## thermal ALD of MoSi2 on Si-terminated tetragonal MoSi2(112) from Mo(N(CH3)2)4, then SiH4, then H2, doses: 10 Pa for 2 s then 100 Pa for 10 s then 100 Pa for 10 s, with 5 s purges
a mean-field microkinetic model on rev-vdW-DF2 (worse than guessing on published processes) results
remark: this model missed its lab check; growth from the precursor alone may be false; the model has no sink for the precursor's carbon, so any that stays limits growth; rests on which adsorbates are assumed to crowd each other
lower bound of the atomic layer deposition temperature window, scanned over 50–400 °C: 150 °C

## WCl$_5$/B$_2$H$_6$ thermal ALD process for W on W(110), doses: 10 Pa for 2 s then 100 Pa for 10 s, with 5 s purges
a mean-field microkinetic model on RPBE//rev-vdW-DF2 (worse than guessing on published processes) results
remark: this model missed its lab check
lower bound of the atomic layer deposition temperature window, scanned over 50–400 °C: 250 °C
highest temperature of the ALD window, scanned from 50 to 400 °C: 400 °C

## thermal ALD of NiSi on Ni/Si-terminated NiSi(111) from NiCl2, then SiH2I2, doses: 10 Pa for 2 s then 100 Pa for 10 s, with 5 s purges
a mean-field microkinetic model on optB88-vdW//rev-vdW-DF2 (worse than guessing on published processes) results
remark: this model missed its lab check; growth may be false or begin too cold, as the functionals may put it too far downhill; growth from the precursor alone may be false; some by-products' volatility is assumed; a dose's limit may be the assumed depth at some temperatures; near this end, the deposit may be partly another silicide or the metal; near this end, growth that counts as self-limited may still rise with the dose
lower bound of the atomic layer deposition temperature window, scanned over 50–400 °C: 375 °C

## Ni(CO)$_4$/O$_2$ thermal ALD process for Ni on Ni(111), doses: 10 Pa for 2 s then 100 Pa for 10 s, with 5 s purges
a mean-field microkinetic model on optB88-vdW//rev-vdW-DF2 (worse than guessing on published processes) results
remark: this model missed its lab check; the growth of metal is probably false, as such processes give oxides; the model has no sink for the precursor's carbon, so any that stays limits growth; saturation is unsure, as dense layers rebuild the surface
lower bound of the atomic layer deposition temperature window, scanned over 50–400 °C: 50 °C

## thermal (plasma-free) ALD of Ru on Ru(0001), Ru(Me-amd)2(CO)$_2$ + N$_2$H$_4$ chemistry, doses: 10 Pa for 2 s then 100 Pa for 10 s, with 5 s purges, Me-amd: N,N'-dimethylacetamidinate
a mean-field microkinetic model on RPBE//rev-vdW-DF2 (worse than guessing on published processes) results
remark: this model missed its lab check; the precursor already loosens a ligand as it lands; the model has no sink for the precursor's carbon, so any that stays limits growth
lower bound of the atomic layer deposition temperature window, scanned over 50–400 °C: 325 °C

## Ir thermal ALD on the Ir(211) surface with Ir(acac)3 as the precursor and N$_2$H$_4$ as the co-reactant, doses: 10 Pa for 2 s then 100 Pa for 10 s, with 5 s purges, acac: acetylacetonate
a mean-field microkinetic model on optB88-vdW//rev-vdW-DF2 (worse than guessing on published processes) results
remark: this model missed its lab check; every site acts as a step edge in the model; the model has no sink for the precursor's carbon, so any that stays limits growth
lower bound of the atomic layer deposition temperature window, scanned over 50–400 °C: 325 °C

## TiI₄/SiHCl₃/H₂ thermal ALD of TiSi₂ on Si/Ti-terminated C54-TiSi₂(131) (a < b < c axes), doses: 10 Pa for 2 s then 100 Pa for 10 s then 100 Pa for 10 s, with 5 s purges
a mean-field microkinetic model on r2SCAN+rVV10//rev-vdW-DF2 (worse than guessing on published processes) results
remark: this model missed its lab check; some by-products' volatility is assumed; a dose's limit may be the assumed depth at some temperatures
lower bound of the atomic layer deposition temperature window, scanned over 50–400 °C: 325 °C
highest temperature of the ALD window, scanned from 50 to 400 °C: 400 °C